crystal	space group	case	theory	remark	energy relative to the Pm ordering with 62% unlike pairs [meV per atom]
ordered In0.5Ga0.5P0.5Sb0.25As0.25	Pm, monoclinic	Pm order with 46% unlike pairs	PET-MAD-S 1.6 (machine-learned potential)	-	20.68
ordered In0.5Ga0.25Al0.25P0.5As0.5	Cm, monoclinic	-	LDA	doubtful: it includes the strain energy of another functional's geometry	4.915
InGaAl2P4	P1	-	GFN1-xTB (tight binding)	-	0.415